optB86b-vdW on r2SCAN geometries predicts that the Ag_Al defect in AlOs in Pm-3m (rich limits from the elemental reference phases or the onset of spontaneous vacancy formation, neglecting secondary compound phases) (remark: not checked against measurements) has a dissolution energy of Ag from bulk Ag (Os-rich) of 2.63 eV and a dissolution energy of Ag from bulk Ag (Al-rich) of 3.37 eV.
RPBE on rescaled r2SCAN geometries predicts that Cl at a vacancy trap on the Ta sublattice of Ta2C in P-3m1 (Cl coordination: 3 Ta + 3 C, incl. E_f(V_Ta) vs. elemental Ta, Cl source: HCl, H2 released) (remark: not checked against measurements) has an E_sol (no ZPE) of 5.14 eV and an energy of dissolution (r2SCAN ZPVE included) of 5.15 eV.
RPBE on r2SCAN geometries gives the In_Si defect in RhSi in Pnma (remark: not checked against measurements) an In impurity formation energy, referenced to bulk In and bulk Si of 1.96 eV.
RPBE on rescaled r2SCAN geometries gives S at a vacancy trap on the Ir sublattice of IrO2 in P4_2/mnm (S coordinated by 3 O, vacancy formation energy included, S referenced to S2 gas and removed Ir to elemental Ir) (remark: not checked against measurements) an E_sol (no ZPE) of 2.09 eV and an energy of dissolution (r2SCAN ZPVE included) of 2.15 eV.
rev-vdW-DF2 on r2SCAN+rVV10 geometries predicts that one Ne atom in amorphous-phase Al2SiO5 (guest in the most stable position of one cell, its centre 2.95 Å from the nearest atom of the empty glass, nearest guest–host pair Ne–O at 2.98 Å) (remark: not checked against measurements; a learned potential made the glass; bonds of the glass change) has a dissolution energy (referenced to the free gas, negative if favorable) of -0.10 eV.
r2SCAN meta-GGA predicts that the O_i defect in NbN in P-6m2 (lowest-energy site, O coordinated by 3 Nb and 6 N, relative to gas-phase O2) (remark: not checked against measurements) has an E_sol (no ZPE) of 0.16 eV and an E_sol (with ZPE) of 0.24 eV.
optB86b-vdW on r2SCAN geometries gives the Zn_C defect in WC in P-6m2 (rich limits from the elemental reference phases or the onset of spontaneous vacancy formation, neglecting secondary compound phases) (remark: not checked against measurements) a dissolution energy of Zn from bulk Zn (W-rich) of 6.19 eV and a dissolution energy of Zn from bulk Zn (C-rich) of 6.68 eV.
RPBE on r2SCAN geometries gives V on Al's site in NbAl3 in I4/mmm (the lowest of the inequivalent sites, rich limits set by the pure elements or spontaneous vacancies, ignoring other compounds) (remark: not checked against measurements) a dissolution energy of V from bulk V (Nb-rich) of 0.69 eV and a dissolution energy of V from bulk V (Al-rich) of 1.25 eV.
r2SCAN meta-GGA predicts that interstitial He in Ti2AlC in P63/mmc (most stable site, He next to 2 Ti and 3 Al, He taken from He gas) (remark: not checked against measurements) has an E_sol (no ZPE) of 2.46 eV and an E_sol (with ZPE) of 2.53 eV.
PBEsol on r2SCAN geometries gives the Be_i defect in MoP in P-6m2 (remark: not checked against measurements) a heat of solution of Be from bulk beryllium of 1.27 eV.
RPBE on rescaled r2SCAN geometries gives S at a vacancy trap on the Mo sublattice of MoSi2 in I4/mmm (S coordinated by 5 Si, vacancy formation energy included, S referenced to S2 gas and removed Mo to elemental Mo) (remark: not checked against measurements; vacancy energies converge slowly with the cell's size in this crystal) an E_sol (no ZPE) of 4.86 eV and an energy of dissolution (r2SCAN ZPVE included) of 4.89 eV.
r2SCAN+rVV10 on rescaled r2SCAN geometries predicts that Cl at a vacancy trap on the Si sublattice of IrSi in Pnma (Cl adjacent to 6 Ir and 2 Si, including the cost of creating the vacancy, HCl as Cl source with H2 as by-product, elemental reservoir for the removed Si) (remark: not checked against measurements) has an E_sol (no ZPE) of 4.61 eV and an energy of dissolution (r2SCAN ZPVE included) of 4.60 eV.
r2SCAN+rVV10 predicts that one Ne atom in amorphous-phase SnO2 (guest in the most stable position of one cell, its centre 1.88 Å from the nearest atom of the empty glass, nearest guest–host pair Ne–O at 2.38 Å) (remark: not checked against measurements; a learned potential made the glass) has a dissolution energy (referenced to the free gas, negative if favorable) of 0.66 eV and a zero-point energy correction to the solution energy of 0.04 eV.
r2SCAN+rVV10 gives one NO molecule in amorphous As2Se3 (at one cell's lowest site, centred 3.03 Å from the nearest atom of the undisturbed glass, closest contact N to As 2.83 Å) (remark: not checked against measurements; a learned potential made the glass; the search can miss sites where the gas takes an electron or reacts) a dissolution energy (referenced to the free gas, negative if favorable) of -0.34 eV and a zero-point energy correction to the solution energy of 0.03 eV.
optB86b-vdW on r2SCAN geometries predicts that Bi on Ni's site in Ni2Al3 in P-3m1 (remark: not checked against measurements) has a Bi impurity formation energy, referenced to bulk Bi and bulk Ni of 4.58 eV.
r2SCAN on r2SCAN+rVV10 geometries predicts that one NH3 molecule in borosilicate glass with a 4:15 molar ratio of boron to silicon (model composition Si30B8O72) (guest in the most stable position of one cell, its centre 2.19 Å from the nearest atom of the empty glass, nearest guest–host pair N–B at 1.67 Å) (remark: not checked against measurements; the glass is a bond-switching model) has a dissolution energy (referenced to the free gas, negative if favorable) of -0.82 eV.
r2SCAN meta-GGA gives the Li_Al defect in AlIr in Pm-3m (remark: not checked against measurements; the ideal crystal is unstable in this method; may not be converged with the cell's size) a Li impurity formation energy, referenced to bulk Li and bulk Al of -0.15 eV.
RPBE on r2SCAN geometries predicts that W-site vanadium in WN in Pm-3m (rich limits from the elemental reference phases or the onset of spontaneous vacancy formation, neglecting secondary compound phases) (remark: not checked against measurements) has a dissolution energy of V from bulk V (W-rich) of -0.63 eV and a dissolution energy of V from bulk V (N-rich) of -1.10 eV.
PBEsol on r2SCAN geometries predicts that the Al_Ta defect in TaN in P-62m (lowest-energy inequivalent site, rich limits bounded by the elemental phases or spontaneous vacancy formation, competing compounds not considered) (remark: not checked against measurements; may not be converged with the cell's size) has a dissolution energy of Al from bulk Al (Ta-rich) of 1.36 eV and a dissolution energy of Al from bulk Al (N-rich) of -1.33 eV.
HSE06 on r2SCAN geometries predicts that an interstitial Ag in porous organosilicate glass (SiCOH) (methyl:Si ratio 2:3) (charge q = +1, E_F − E_VBM = E_g/2, mean of the per-cell minimum-energy sites) (remark: not checked against measurements; the glass is a bond-switching model) has a dissolution energy with respect to a free Ag atom of -0.66 eV.
PBEsol on r2SCAN geometries gives the Ge_Si defect in WSi2 in I4/mmm (remark: not checked against measurements; may not be converged with the cell's size) a Ge impurity formation energy, referenced to bulk Ge and bulk Si of 0.76 eV.
optB86b-vdW on r2SCAN geometries gives the Cr_Hf defect in HfB2 in P6/mmm (remark: not checked against measurements; may not be converged with the cell's size) a Cr impurity formation energy, referenced to bulk Cr and bulk Hf of 3.30 eV.
RPBE on r2SCAN geometries predicts that Pt on Mo's site in Mo3Al in Pm-3n (rich limits set by the pure elements or spontaneous vacancies, ignoring other compounds) (remark: not checked against measurements) has a dissolution energy of Pt from bulk Pt (Mo-rich) of 0.29 eV and a dissolution energy of Pt from bulk Pt (Al-rich) of -0.01 eV.
r2SCAN+rVV10 on rescaled r2SCAN geometries predicts that the Ar_i defect in AlTi in P4/mmm (ground-state site, Ar next to 1 Al and 4 Ti, Al displaced from lattice positions, reference Ar(g)) (remark: not checked against measurements; run without spin, though r2SCAN would give the crystal moments) has an E_sol (no ZPE) of 8.36 eV and an energy of dissolution (r2SCAN ZPVE included) of 8.41 eV.